First-principles data

According to HSE, CaLaIrCu (Amm2) has a density of states within about 0.2 eV of the Fermi level of 0.496 states/eV per atom, a mean Fermi velocity of 4.432 10⁵ m/s, a shear modulus (Hill average) of 28.43 GPa, a Young's modulus (Hill average) of 74.03 GPa, a Poisson's ratio (Hill average) of 0.302 and a longitudinal speed of sound in a polycrystal of 3.635 km/s.

According to r²SCAN, CsNaMg2P2 (cesium sodium magnesium phosphide) (No. 99) has a hole mass (harmonic mean over directions) of 0.744 m_e.

At the SevenNet-0 (machine-learned potential) level, ordered Rb0.5Li0.5O (No. 194) shows a bulk modulus of 58 GPa.

According to vdW-DF2, Li2WOF5 (No. 8) (remark: doubtful: it includes the strain energy of another functional's geometry) has a formation energy of -2.96 eV/atom.